Calculated properties

We ran HISS on BaAg₂ in Imma (same cell size and shape as BaZn₂) and found that its density of states within about 0.4 eV of the Fermi energy is 0.396 states/eV per atom.

When La₄Zn₄InSn₃ in Pm is calculated with PBEsol, the density of states within about 0.4 eV of the Fermi energy is 0.627 states/eV per atom.

When C₂₈H₁₅N₅ in P1̄ (at 1 GPa) is calculated with LDA, the density of states within about 0.4 eV of the Fermi energy is 0.092 states/eV per atom.

When Ta2NbSnSe8 in Pmm2 is calculated with r2SCAN-L, the density of states within about 0.4 eV of the Fermi energy is 0.582 states/eV per atom.

When Al5Te6 in C2/m (on the lattice of In5Te6) is calculated with LDA, the density of states within about 0.4 eV of the Fermi energy is 0.310 states/eV per atom.

We ran WC on NbVN₂ in Fdd2 and found that its density of states within about 0.4 eV of the Fermi energy is 0.223 states/eV per atom.

We ran PBEsol on FeAs₃O₇ in C222₁ (remark: not the ground state) and found that its density of states within about 0.4 eV of the Fermi energy is 0.355 states/eV per atom, its electron spin polarization in an energy window around EF is -22.80 % and its maximum local spin moment is 1.382 Bohr magnetons.

When Hf3PtS4Te4 in R3m (on the lattice of Re3PtS4Te4) is calculated with PBEsol, the density of states within about 0.4 eV of the Fermi energy is 0.318 states/eV per atom.

When La₄Zn₄Al₃In in Pm (-0.75% [100] uniaxial strain) is calculated with HSE06, the density of states within about 0.4 eV of the Fermi energy is 0.440 states/eV per atom, the E(ε) − E(0) is 0.359 meV per atom and the uniaxial tensile stress (negative in compression) is -0.689 GPa.

When TiMo3S6Te2 in P3m1 is calculated with BEEF-vdW, the density of states within about 0.4 eV of the Fermi energy is 0.283 states/eV per atom.

When Fe₂Si (diiron silicide) in P3̄m1 (treated as non-magnetic) is calculated with PBEsol+SOC, the density of states within about 0.4 eV of the Fermi energy is 1.547 states/eV per atom and the ΔE relative to the FM-initialized calculation is 195.7 meV per Fe atom.

We ran vdW-DF on Sr₂VNbO₆ in C2/m (FM state) and found that its density of states within about 0.4 eV of the Fermi energy is 0.305 states/eV per atom.